Mg2PtSn [P63/mmc], (0001) surface, 12.6 Å film
functional: HSE
remark: doubtful
density of states within about 0.2 eV of the Fermi energy: 0.266 states/eV per atom

(110) intermetallic TiMnFeAl surface [F-43m, cubic], 6.2 Å thick film
functional: GAM
remark: doubtful
density of states within about 0.2 eV of the Fermi energy: 0.906 states/eV per atom
spin polarisation in the vicinity of the Fermi level: -32.48 %
highest spin magnetic moment among all atomic sites: 3.381 μB

(110) intermetallic Mg₂NiAg surface [P4/mmm, tetragonal], 19.5 Å thick film
functional: LDA
density of states within about 0.2 eV of the Fermi energy: 0.443 states/eV per atom

Y₂AuSi₂ (yttrium gold silicide) [P4/mbm, tetragonal], (100) surface plane, 6.8 Å thick film
functional: BLYP
remark: doubtful
density of states within about 0.2 eV of the Fermi energy: 0.567 states/eV per atom

intermetallic GaSnBi [I4mm, tetragonal]
functional: GGA-PBEsol
density of states within about 0.2 eV of the Fermi energy: 0.509 states/eV per atom
average band velocity magnitude at EF: 11.37 10⁵ m/s

RhGaSb (rhodium gallium antimonide) [F-43m, cubic]
functional: GGA-PBEsol
density of states within about 0.2 eV of the Fermi energy: 0.408 states/eV per atom
average band velocity magnitude at EF: 7.487 10⁵ m/s

HfVGe (hafnium vanadium germanide) [P4/nmm, tetragonal], (100) surface plane, 3.7 Å thick film
functional: rev-vdW-DF2
density of states within about 0.2 eV of the Fermi energy: 1.221 states/eV per atom

CaMnSb₂ (calcium manganese antimonide) [P4/nmm, tetragonal], (100) surface plane, 4.3 Å thick film
functional: mBEEF
remark: not the ground state
density of states within about 0.2 eV of the Fermi energy: 0.405 states/eV per atom
highest spin magnetic moment among all atomic sites: 3.820 μB

(110) intermetallic Ti₂Mo₂Ru surface [I4/mmm, tetragonal], 6.5 Å thick film
functional: WC
density of states within about 0.2 eV of the Fermi energy: 0.896 states/eV per atom

(110) ordered Ba₀.₅Sr₁.₅Zn surface [C2/m, monoclinic], 8.6 Å thick film
functional: HSE
density of states within about 0.2 eV of the Fermi energy: 0.943 states/eV per atom

(010) intermetallic CoIn₂ surface [Fddd, orthorhombic], 7.0 Å thick film
functional: r²SCAN
density of states within about 0.2 eV of the Fermi energy: 0.434 states/eV per atom
spin polarisation in the vicinity of the Fermi level: -23.85 %
highest spin magnetic moment among all atomic sites: 1.675 μB

(110) intermetallic Ir₄Pt₅ surface [I4/mmm, tetragonal], 11.7 Å thick film
functional: GGA-PBEsol
density of states within about 0.2 eV of the Fermi energy: 1.589 states/eV per atom

(010) intermetallic Mg₃In₂Ga surface [Cmmm, orthorhombic], 13.6 Å thick film
functional: HSE
remark: doubtful
density of states within about 0.2 eV of the Fermi energy: 0.325 states/eV per atom

Sc2HfPd3Ge3 [Amm2]
functional: r²SCAN
density of states within about 0.2 eV of the Fermi energy: 0.565 states/eV per atom

Sc₇Co₂S₂ (scandium cobalt sulfide) [Imm2, orthorhombic], (010) surface plane, 13.5 Å thick film
functional: HSE
density of states within about 0.2 eV of the Fermi energy: 0.528 states/eV per atom

NbMoS₄ (niobium molybdenum sulfide) [Cm, monoclinic], two-dimensional crystal, layer number N = 1
functional: r2SCAN+D3(BJ)
density of states within about 0.2 eV of the Fermi energy: 0.452 states/eV per atom

(10-10) intermetallic BaLa₃ surface [R-3m, rhombohedral], 10.8 Å thick film
functional: GGA-PBEsol
density of states within about 0.2 eV of the Fermi energy: 1.754 states/eV per atom

In₂AlSb₃ (indium aluminum antimonide) [Pmmn, orthorhombic], (100) surface plane, 7.5 Å thick film
functional: r²SCAN
density of states within about 0.2 eV of the Fermi energy: 0.380 states/eV per atom

(110) intermetallic Pt₅Pd₃ surface [P4/mmm, tetragonal], 7.8 Å thick film
functional: r2SCAN+rVV10
density of states within about 0.2 eV of the Fermi energy: 1.647 states/eV per atom

Mg6AuGa [I4/mmm], (100) surface, 7.4 Å film
functional: HSE
density of states within about 0.2 eV of the Fermi energy: 0.305 states/eV per atom

(001) intermetallic Sc₅TiIn₆ surface [Immm, orthorhombic], 13.3 Å thick film
functional: HSE
density of states within about 0.2 eV of the Fermi energy: 0.407 states/eV per atom
spin polarisation in the vicinity of the Fermi level: 11.18 %
highest spin magnetic moment among all atomic sites: 1.571 μB

Ba₃Au₂Ge₄ (barium gold germanide), thin (001)-oriented layer, ~9 Å thick, indexed on the ordered crystal's axes, outermost Ba replaced by Sr
functional: HSE
density of states within about 0.2 eV of the Fermi energy: 0.564 states/eV per atom

intermetallic Ru₄Ni₃, thin (100)-oriented layer, t_film ≈ 8 Å, surface ∥ parent {221}_cubic, outermost Ru → Fe
functional: LDA
density of states within about 0.2 eV of the Fermi energy: 1.312 states/eV per atom
spin polarisation in the vicinity of the Fermi level: -10.07 %
highest spin magnetic moment among all atomic sites: 2.794 μB

intermetallic ScPtSn [P6₃mc, hexagonal]
functional: rev-vdW-DF2
density of states within about 0.2 eV of the Fermi energy: 0.726 states/eV per atom

Pd6SnTe2 [I4mm]
functional: optB88-vdW
density of states within about 0.2 eV of the Fermi energy: 0.414 states/eV per atom

TiNbGe (titanium niobium germanide) [I4/mmm, tetragonal]
functional: LDA
density of states within about 0.2 eV of the Fermi energy: 0.561 states/eV per atom

intermetallic Ni₃Cu [Imm2, orthorhombic]
functional: r²SCAN
density of states within about 0.2 eV of the Fermi energy: 0.932 states/eV per atom
average band velocity magnitude at EF: 2.912 10⁵ m/s
spin polarisation in the vicinity of the Fermi level: -66.10 %
highest spin magnetic moment among all atomic sites: 0.662 μB

(10-10) intermetallic Sc₂Pd₄ZnIn surface [R-3m, rhombohedral], 5.2 Å thick film
functional: GGA-PBEsol
density of states within about 0.2 eV of the Fermi energy: 0.489 states/eV per atom

YPd₂Si₂ (yttrium palladium silicide) [I4/mmm, tetragonal], (100) surface plane, 8.2 Å thick film
functional: MS-PBEl
remark: doubtful
density of states within about 0.2 eV of the Fermi energy: 0.550 states/eV per atom

Y2CuGe6 [Amm2]
functional: BEEF-vdW
density of states within about 0.2 eV of the Fermi energy: 0.224 states/eV per atom

CaAuIn2 [Cmcm], (010) surface, 10.8 Å film
functional: GGA-PBEsol
remark: doubtful
density of states within about 0.2 eV of the Fermi energy: 0.363 states/eV per atom

(010) intermetallic Ti₃W₄ surface [Fmm2, orthorhombic], 11.3 Å thick film
functional: r²SCAN
density of states within about 0.2 eV of the Fermi energy: 1.181 states/eV per atom